Computed values

B interstitial at the Σ3 (112)[1-10] symmetric tilt grain boundary in CsCl-type RhAl, solute concentration at the boundary of 1 atom/0.87 nm² by r2SCAN meta-GGA (remark: not checked against measurements) → segregation energy of the most favorable segregation site, with respect to an interstitial site in bulk RhAl (negative for binding) -2.35 eV